Simulation summary

Calculations on Nb substituting for V in VMoC (Cm) (under +1% of biaxial strain in the (11-20) plane, 12.5% Nb) with DFT (PBE) yield a lattice parameter a of 5.217 Å, a unit cell dimension b of 2.990 Å, a length of lattice vector c of 4.622 Å, a mean dopant–neighbour distance over the 3 closest atoms of 2.133 Å and an atomic volume change ΔΩ/Ω_0 of 0.841 %. Calculations on ZrTiN2 (P-6m2, No. 187) with PW91 yield a mean density of states in a window of roughly ±0.2 eV centred on E_F of 0.276 states/eV per atom. With HSE06+D3(BJ), we obtain for a Mg dopant on an In site in delafossite silver indium oxide (doped with 14.3% magnesium) a calculated largest eigenvalue gap in the neighborhood of the Fermi level of 1.657 eV, a calculated occupied-unoccupied gap of 0.000 eV, a total magnetic moment per cell of 0.987 μ_B and a maximum atom-resolved spin moment of 0.102 μ_B. In experiments on undoped AgInO2 (R-3m), the band gap is 2.0 eV. With DFT (PBE), we obtain for a neutral Si-on-Sn antisite in SiSn (P3m1) (36-atom cell, Si-rich) (remark: doubtful) a formation energy of 0.36 eV.